{"formula": "gaseous SnS", "case": "name: tin monosulfide", "xc": "binary-encounter-Bethe (BEB) theory on G0W0 levels//ωB97X-D3(BJ)", "remark": "this method missed its lab check", "peak electron-impact TICS [Å²]": 9.21}
{"formula": "gaseous Sn(OEt)4", "case": "name: tetraethoxotin", "xc": "binary-encounter-Bethe (BEB) theory on Hartree-Fock orbitals with an ωB97M-V threshold", "remark": "this method missed its lab check", "peak electron-impact TICS [Å²]": 29.9}
{"formula": "gaseous ZnCp", "case": "name: (cyclopentadienyl)zinc", "xc": "binary-encounter-Bethe (BEB) theory on Hartree-Fock orbitals with an ωB97M-V threshold", "remark": "this method missed its lab check", "peak electron-impact TICS [Å²]": 13.7}
{"formula": "gaseous As(SiH3)2", "case": "name: bis(silyl)arsenic", "xc": "binary-encounter-Bethe (BEB) theory on G0W0 levels//ωB97X-D3(BJ)", "remark": "this method missed its lab check", "peak electron-impact TICS [Å²]": 14.0}
{"formula": "gaseous Ta(SH)5", "case": "name: pentakis(sulfanyl)tantalum", "xc": "binary-encounter-Bethe (BEB) theory on G0W0 levels//ωB97X-D3(BJ)", "remark": "not checked against measurements", "peak electron-impact TICS [Å²]": 26.6, "energy of the electron-impact ionisation cross-section maximum [eV]": 60}
{"formula": "gaseous ZrCl2Br2", "case": "name: dibromodichlorozirconium", "xc": "binary-encounter-Bethe (BEB) theory on G0W0 levels//ωB97X-D3(BJ)", "remark": "not checked against measurements", "peak electron-impact TICS [Å²]": 19.1, "energy of the electron-impact ionisation cross-section maximum [eV]": 66}
{"formula": "gaseous Zr(NH2)3(NMe2)", "case": "name: triamido(dimethylamido)zirconium", "xc": "binary-encounter-Bethe (BEB) theory on G0W0 levels//ωB97X-D3(BJ)", "remark": "not checked against measurements", "peak electron-impact TICS [Å²]": 23.1, "energy of the electron-impact ionisation cross-section maximum [eV]": 73}
{"formula": "gaseous ZnCpEt", "case": "name: (cyclopentadienyl)(ethyl)zinc", "xc": "binary-encounter-Bethe (BEB) theory on Hartree-Fock orbitals with an ωB97M-V threshold", "remark": "this method missed its lab check", "peak electron-impact TICS [Å²]": 18.9}